Computed values

We ran GFN1-xTB (tight binding) on GaAlP2 (space group P-4m2) ((110) biaxial strain, ε = -0.8%) and found that its volume is 22 Å³ per atom.
When MgY3N (space group Pm-3m) is calculated with TPSS, the volume is 23 Å³ per atom.